Task: estimate the r2SCAN + SOC result for SrCd2Ge2 (space group I4/mmm) (relaxed using the r2SCAN functional).
Answer: product ρλ of resistivity and mean free path (constant mean free path, along a) 26.4 ×10⁻¹⁶ Ω m², product ρλ of resistivity and mean free path (constant mean free path, along c) 15.3 ×10⁻¹⁶ Ω m² and product ρλ of resistivity and mean free path (constant mean free path, from the conductivity's mean over directions) 21.3 ×10⁻¹⁶ Ω m²

Task: estimate the LAK result for Mg2Hg (space group Pnma) (relaxed using the r2SCAN functional, b the shortest axis and c the longest).
Answer: product ρλ of resistivity and mean free path (constant mean free path, along a) 12.7 ×10⁻¹⁶ Ω m², product ρλ of resistivity and mean free path (constant mean free path, along b) 12.8 ×10⁻¹⁶ Ω m², product ρλ of resistivity and mean free path (constant mean free path, along c) 12.2 ×10⁻¹⁶ Ω m² and product ρλ of resistivity and mean free path (constant mean free path, from the conductivity's mean over directions) 12.6 ×10⁻¹⁶ Ω m²

Q: What does LAK give for LaRu4B4 (space group P42/n) (relaxed using the r2SCAN functional)?
A: The product ρλ of resistivity and mean free path (constant mean free path, along a) is 21.5 ×10⁻¹⁶ Ω m², the product ρλ of resistivity and mean free path (constant mean free path, along c) is 14.2 ×10⁻¹⁶ Ω m² and the product ρλ of resistivity and mean free path (constant mean free path, from the conductivity's mean over directions) is 18.3 ×10⁻¹⁶ Ω m².

Task: estimate the r2SCAN + SOC result for LuPdIn (space group P-62m) (relaxed using the r2SCAN functional).
Answer: product ρλ of resistivity and mean free path (constant mean free path, along a) 23.7 ×10⁻¹⁶ Ω m², product ρλ of resistivity and mean free path (constant mean free path, along c) 9.34 ×10⁻¹⁶ Ω m² and product ρλ of resistivity and mean free path (constant mean free path, from the conductivity's mean over directions) 15.7 ×10⁻¹⁶ Ω m²

Q: What does hybrid DFT (HSE06) give for LuCu4Al8 (space group I4/mmm) (relaxed using the r2SCAN functional)?
A: The product ρλ of resistivity and mean free path (constant mean free path, along a) is 17.5 ×10⁻¹⁶ Ω m², the product ρλ of resistivity and mean free path (constant mean free path, along c) is 17.7 ×10⁻¹⁶ Ω m² and the product ρλ of resistivity and mean free path (constant mean free path, from the conductivity's mean over directions) is 17.6 ×10⁻¹⁶ Ω m².

Q: What does DFT (r2SCAN) give for Nb2CS MAX phase (space group P63/mmc) (r2SCAN structure)?
A: The product ρλ of resistivity and mean free path (constant mean free path, along a) is 9.09 ×10⁻¹⁶ Ω m², the product ρλ of resistivity and mean free path (constant mean free path, along c) is 28.8 ×10⁻¹⁶ Ω m² and the product ρλ of resistivity and mean free path (constant mean free path, from the conductivity's mean over directions) is 11.8 ×10⁻¹⁶ Ω m².

Task: estimate the DFT (r2SCAN) result for FeB-type YNi (crystal structure from r²SCAN, cell edges b, c, a in order of increasing length).
Answer: product ρλ of resistivity and mean free path (constant mean free path, along a) 13.7 ×10⁻¹⁶ Ω m², product ρλ of resistivity and mean free path (constant mean free path, along b) 11.9 ×10⁻¹⁶ Ω m², product ρλ of resistivity and mean free path (constant mean free path, along c) 25.4 ×10⁻¹⁶ Ω m² and product ρλ of resistivity and mean free path (constant mean free path, from the conductivity's mean over directions) 15.3 ×10⁻¹⁶ Ω m²

Task: estimate the LAK result for Y2C3 (space group I-43d) (r2SCAN structure).
Answer: product ρλ of resistivity and mean free path (constant mean free path) 60.4 ×10⁻¹⁶ Ω m²